- zinc-blende gallium arsenide, vacancy–Zn defect pair (v<sub>As</sub>–Zn<sub>Ga</sub>), total magnetization (μB): 0 for q = +2, 1 for q = +1: HISS (remark: one charge is never the lowest (negative U); this method missed its lab check) (2+/1+) charge transition level above the VBM 0.71 eV, (2+/1+) charge transition level below the CBM 1.01 eV
- ordered Mg<sub>0.25</sub>Zn<sub>0.75</sub>Se (P-43m), Ag replacing Mg, alloy with ordered site occupancies: DFT-HSE06 (remark: less sure for a partly filled d or f shell; the host's gap may be too narrow) (1+/0) charge transition level above the VBM 0.20 eV, (1+/0) charge transition level below the CBM 2.44 eV, (0/1−) charge transition level above the VBM 0.61 eV, (0/1−) charge transition level below the CBM 2.03 eV
- additional ruthenium atom in the amorphous La<sub>2</sub>O<sub>3</sub> matrix, mean over the most stable site of each cell: HSE06 on r2SCAN geometries (remark: not checked against measurements; a learned potential made the glass) (4+/3+) charge transition level above the VBM 1.50 eV, (3+/2+) charge transition level above the VBM 2.41 eV, (2+/1+) charge transition level above the VBM 3.21 eV
- ordered Sc<sub>0.125</sub>Al<sub>0.875</sub>N (Cm), interstitial As, alloy with ordered site occupancies: DFT-HSE06 (remark: a lower state may be missing; the host's gap may be too narrow; not converged with the cell's size; this method missed its lab check) (0/1−) charge transition level above the VBM 3.11 eV, (0/1−) charge transition level below the CBM 2.23 eV
- tetragonal zirconia, Si replacing Zr: r2SCAN with HSE06 band edges (remark: a charge may not be stable; the carriers may be the host's own; the host's gap may be too narrow; the carriers probably lie mostly on the host's atoms) (0/2−) charge transition level above the VBM 5.54 eV, (0/2−) charge transition level below the CBM 0.17 eV
- tetragonal rutile tin dioxide, Cr replacing Sn, total magnetization (μB): 1 for q = +1, 2 for q = 0: DD-r2SCAN (remark: the spin is unsure) (1+/0) charge transition level above the VBM 0.58 eV, (1+/0) charge transition level below the CBM 3.40 eV
- NO on S's site in free-standing monolayer 1T-HfS2: DFT-HSE06 (remark: such values missed their lab check) (0/1−) charge transition level above the VBM 0.61 eV, (0/1−) charge transition level below the CBM 1.57 eV, absolute (0/-1) transition level (vacuum level = 0) -6.45 eV
- ordered In<sub>0.125</sub>Al<sub>0.875</sub>N (Cm), Pd replacing Al, ordered compound, not a random alloy, Wyckoff site 2a, 4 × N at d<sub>avg</sub> = 1.91 Å: r2SCAN with HSE06 band edges (remark: less sure for a partly filled d or f shell; an unsure finite-size correction; the host's gap may be too narrow) (2−/3−) charge transition level above the VBM 4.14 eV, (2−/3−) charge transition level below the CBM 0.39 eV
- ordered Hf<sub>0.5</sub>Zr<sub>0.5</sub>O<sub>2</sub> (P-1), Rh replacing Zr, alloy with ordered site occupancies: DD-RSH-CAM (remark: less sure for a partly filled d or f shell) (2−/3−) charge transition level above the VBM 5.13 eV, (2−/3−) charge transition level below the CBM 1.40 eV
- additional manganese atom in the amorphous Si<sub>3</sub>N<sub>4</sub> matrix, mean over the most stable site of each cell: PBEsol on r2SCAN geometries (remark: not checked against measurements; a learned potential made the glass; the guest binds to a flaw of the glass in some cells; this method may prefer other sites) (2+/0) charge transition level above the VBM 1.19 eV
- diamond cubic silicon (Fd-3m), Sn–Ga defect pair (Sn<sub>Si</sub>–Ga<sub>Si</sub>), lowest-energy structure taken separately for each charge: DFT-HSE06 (remark: the pair may not be bound) (0/1−) charge transition level above the VBM 0.22 eV, pressure coefficient of the (0/-1) charge transition level with respect to the valence band edge -2 meV/GPa, pressure derivative of the (0/-1) level depth below the conduction-band minimum -15 meV/GPa
- α-quartz silica, Ag replacing Si, total magnetization (μB): 2 for q = +1, 1 for q = 0: DFT-HSE06 (remark: the same atoms are lower as another defect) (1+/0) charge transition level above the VBM 0.64 eV, (1+/0) charge transition level below the CBM 7.19 eV
- As<sub>2</sub>Se<sub>3</sub> (arsenic triselenide) (C2/m), Pd replacing As, 4i Wyckoff site, 3 Se neighbours, mean distance 2.47 Å: DD-RSH-CAM (remark: less sure for a partly filled d or f shell; this method missed its lab check) (1+/1−) charge transition level above the VBM 0.39 eV, (1+/1−) charge transition level below the CBM 0.55 eV, (1−/2−) charge transition level above the VBM 0.48 eV, (1−/2−) charge transition level below the CBM 0.45 eV
- bixbyite indium oxide, O–H defect pair (O<sub>i</sub>–H<sub>i</sub>), spin state with total moment 1 μB for defect charge +2 and 0 μB for defect charge +1, metastable form of the defect at charge +1: DFT-HSE06 (remark: the pair isn't bound at some charges) (2+/1+) charge transition level above the VBM 0.69 eV, (2+/1+) charge transition level below the CBM 1.92 eV
- cubic yttrium oxide (Ia-3), missing Y atom, yttrium site having 6 oxygen neighbours, mean distance 2.28 Å, excess of spin-up over spin-down worth 1 μB at charge 0 and 0 μB at charge -1: DFT-HSE06 (remark: one charge is never the lowest (negative U)) (0/1−) charge transition level above the VBM 2.05 eV, (0/1−) charge transition level below the CBM 3.60 eV
- Mo-substitutional Te in freestanding ML 2H-MoTe<sub>2</sub>: rev-vdW-DF2 (remark: such values missed their lab check) (1+/0) charge transition level above the VBM -0.03 eV
- interstitial of Ti within the atomic layer of free-standing single-layer TiS<sub>3</sub>: r2SCAN+rVV10 (remark: depends on the cell's size; a carrier spreads over the cell; the same atoms are lower as another defect; such values missed their lab check) (2+/1+) charge transition level above the VBM -0.31 eV, (2+/1+) charge transition level below the CBM 0.83 eV, absolute (+2/+1) transition level (vacuum level = 0) -5.90 eV
- AlSb (F-43m), interstitial Ag: DFT-HSE06 (remark: a lower state may be missing; spin-orbit coupling matters here, and is left out; less sure for a partly filled d or f shell; a charge may not be stable; this method missed its lab check) (1+/0) charge transition level above the VBM 1.36 eV, (1+/0) charge transition level below the CBM 0.39 eV
- tetragonal lead titanate, Fe replacing Pb: DFT-HSE06 (remark: less sure for a partly filled d or f shell; the host's gap is unsure; this method missed its lab check) (1+/0) charge transition level above the VBM 1.35 eV, (1+/0) charge transition level below the CBM 1.76 eV
- ceria (CeO<sub>2</sub>), interstitial Fe: DFT-HSE06 (remark: a lower state may be missing; less sure for a partly filled d or f shell; r2SCAN misplaces the host's 4f levels; a charge may not be stable; the host's gap may be too narrow; this method missed its lab check) (5+/4+) charge transition level above the VBM 0.57 eV, (5+/4+) charge transition level below the CBM 3.06 eV, (4+/3+) charge transition level above the VBM 0.67 eV, (4+/3+) charge transition level below the CBM 2.95 eV
- adsorbed Al atom on suspended monolayer SnS with the puckered, black-phosphorus-like structure: r2SCAN+rVV10 + spin-orbit coupling (remark: the same atoms are lower as another defect; an unsure charge correction; such values missed their lab check) (1−/2−) charge transition level above the VBM 2.22 eV, (1−/2−) charge transition level below the CBM -0.43 eV, absolute (-1/-2) transition level (vacuum level = 0) -2.74 eV
- one extra Ag atom in phosphosilicate glass whose P:Si atomic ratio is 1:8, mean over the most stable site of each cell: PBEsol on r2SCAN geometries (remark: not checked against measurements; the glass is a bond-switching model; charge or spin leaves the guest in some cells; inside a band) (2+/1+) charge transition level above the VBM -0.86 eV
- beta-gallium oxide, C–Be defect pair (C<sub>O</sub>–Be<sub>Ga</sub>), lowest-energy structure taken separately for each charge: DFT-HSE06 (remark: the pair may not be bound; not checked against measurements) (1+/1−) charge transition level above the VBM 3.19 eV, pressure coefficient of the (+1/-1) charge transition level with respect to the valence band edge -16 meV/GPa, pressure derivative of the (+1/-1) level depth below the conduction-band minimum 62 meV/GPa
- HfO<sub>2</sub> (hafnium oxide) (Pca2<sub>1</sub>), Sc–F defect pair (Sc<sub>Hf</sub>–F<sub>O</sub>), lowest-energy structure taken separately for each charge: DD-r2SCAN (remark: not checked against measurements) (0/2−) charge transition level above the VBM 6.16 eV, pressure coefficient of the (0/-2) charge transition level with respect to the valence band edge 15 meV/GPa, pressure derivative of the (0/-2) level depth below the conduction-band minimum -4 meV/GPa
- alpha-alumina, H–Hf defect pair (H<sub>i</sub>–Hf<sub>Al</sub>), total magnetization (μB): 1 for q = +1, 0 for q = 0: HISS (remark: one charge is never the lowest (negative U); this method missed its lab check) (1+/0) charge transition level above the VBM 3.75 eV, (1+/0) charge transition level below the CBM 5.69 eV
- C (carbon) (Fd-3m), Na at a substitutional site, total magnetization (μB): 1 for q = -2, 0 for q = -3: DD-r2SCAN (remark: an unsure charge correction) (2−/3−) charge transition level above the VBM 5.00 eV, (2−/3−) charge transition level below the CBM 0.59 eV
- InAlP2 (P-4m2), Co on Al's site: DFT-HSE06 (remark: less sure for a partly filled d or f shell; this method missed its lab check) (0/1−) charge transition level above the VBM 0.17 eV, (0/1−) charge transition level below the CBM 2.10 eV
- InGaZnO<sub>4</sub> (IGZO) (P2/m), N–Li defect pair (N<sub>O</sub>–Li<sub>Zn</sub>), cation-ordered structure, O site coordinated by 2 Ga + 2 Zn, average distance 2.03 Å, total magnetic moment 2 μB for q = +2 and 1 μB for q = +1, metastable configuration for q = +1: DFT-r2SCAN (remark: one charge is never the lowest (negative U); this method missed its lab check) (2+/1+) charge transition level above the VBM 0.22 eV, (2+/1+) charge transition level below the CBM 1.57 eV
- Al<sub>7</sub>BN<sub>8</sub> (Cm), interstitial W, alloy with ordered site occupancies: DD-RSH-CAM (remark: a lower state may be missing; spin-orbit coupling matters here, and is left out; less sure for a partly filled d or f shell; a charge may not be stable; the carriers may be the host's own; this method missed its lab check) (1−/2−) charge transition level above the VBM 5.17 eV, (1−/2−) charge transition level below the CBM 0.72 eV
- B-tantalum pentoxide, Ge replacing Ta: r2SCAN with HSE06 band edges (remark: a charge may not be stable; the host's gap is unsure; this method missed its lab check) (1−/3−) charge transition level above the VBM 4.41 eV, (1−/3−) charge transition level below the CBM 0.33 eV
- substitutional Ni on the W site with an adjacent H adatom in freestanding single-layer 2H-WSe<sub>2</sub>: DFT-HSE06 (remark: such values missed their lab check) (1+/0) charge transition level above the VBM 0.41 eV, (1+/0) charge transition level below the CBM 1.66 eV, absolute (+1/0) transition level (vacuum level = 0) -5.06 eV, (0/1−) charge transition level above the VBM 1.22 eV, (0/1−) charge transition level below the CBM 0.86 eV, absolute (0/-1) transition level (vacuum level = 0) -4.26 eV
- additional antimony atom in the amorphous AlN matrix, mean over the most stable site of each cell: r2SCAN+rVV10 on r2SCAN geometries (remark: not checked against measurements; a learned potential made the glass; charge or spin leaves the guest in some cells) (1+/0) charge transition level above the VBM 2.08 eV, (0/1−) charge transition level above the VBM 2.12 eV